Simulation summary

compound & system & theory & remark & result \\
\hline
reaction Me-amd* → CH3NC(CH3)NCH2* + H* on Ni(111) & Me-amd: N,N'-dimethylacetamidinate & optB88-vdW//rev-vdW-DF2 & the same calculation in rev-vdW-DF2 missed its lab check & forward barrier E$_{a}$,fwd, referenced to the adsorbed reactant 0.65 eV \\
the gas-phase reaction Pd(mmp)2 → Pd(mmp) + mmp & mmp: 1-methoxy-2-methyl-2-propoxo & PBE0-D3(BJ) & not checked against measurements & bond strength as the dissociation enthalpy at T = 298 K 298.5 kJ/mol; entropy of reaction at 298 K and 1 bar 245 J/(mol K) \\